| formula | symmetry | system | method | remark | result | measured |
|---|---|---|---|---|---|---|
| Sb2S2BrI | - | sheet | HSE06@PBE | - | electron affinity 3.55 eV | - |
| Mo3WO12 | Im-3m | - | DFT (r2SCAN) | - | volume 13.6 Å³/atom | - |
| PbTl2GeTe2 | R3m | - | PBE+D3(BJ) | - | volume 35.5 Å³/atom | - |
| ordered Sn0.25Si0.25Ge0.5 | P-4m2 | Sn(i) (q = 0), supercell of 32 atoms | DFT-LDA | - | largest shift of a host atom 1.692 Å | - |
| NaI (110) surface | Fm-3m | 4.5 Å thick layer | DFT (r2SCAN) | - | ionization energy 6.09 eV | NaI (Fm-3m): ionisation energy 7.3 eV (photoemission threshold) |
| Al2NP | P-4m2 | (100) surface, 12.4 Å film | PBEsol+D3 | - | ionization energy 4.73 eV | - |
| GaSc4Al2N7 | I4mm | C substituting for N (site 7 of 7), 14.3% C | DFT-LDA | - | calculated gap between filled and empty levels 0.000 eV | - |
| K2Sb4S7 | C2/c | neutral S vacancy (site 1 of 4), 26-atom cell, from the pure elements | rev-vdW-DF2 | - | defect formation energy 1.57 eV | - |
| AlIn3Sb2Bi2 | Fmm2 | - | optB88-vdW | - | volume 30.6 Å³/atom | - |
| Cs2AgBiF6 | Fm-3m | V(Cs) (q = 0), supercell of 30 atoms | DFT (r2SCAN) | doubtful | net spin moment of the cell 0.260 μB; largest spin moment on one atom 0.071 μB | - |
| GaTeCl | Pnnm | sheet, 1 layer | PBE+D3(BJ) | - | ionization energy 6.55 eV | - |
| Cs2Hg2Sb2SeS5 | Cm | - | DFT-LDA | - | hole mass (harmonic mean over directions) 0.607 m_e | - |
| ordered GaTe0.5Se0.5 | P-6m2 | - | r2SCAN+D4 | - | hole mass (harmonic mean over directions) 0.235 m_e; shear modulus (Hill average) 17.18 GPa; Young's modulus (Hill average) 42.61 GPa; elastic constant C11 89.22 GPa; elastic constant C12 22.44 GPa; elastic constant C13 8.39 GPa | - |
| Mg3Sb2P4 | P-43m | V(Sb) (q = 0) (site 1 of 2), 36-atom cell, chemical potentials of the pure elements | DFT (PBEsol) | - | defect formation energy -0.61 eV | - |
| half-Heusler NiMnSb | F-43m | Cu substituting for Ni, 25% Cu | DFT (PBEsol) | doubtful: the average over energy may be far from the value at the Fermi level itself, and can even change the other way | spin polarisation near the Fermi level 37.45 % | - |
| body-centered cubic Au (110) surface | - | 9.3 Å thick layer | DFT (PBE) | - | density of states within about 0.2 eV of the Fermi level 0.325 states/eV per atom | - |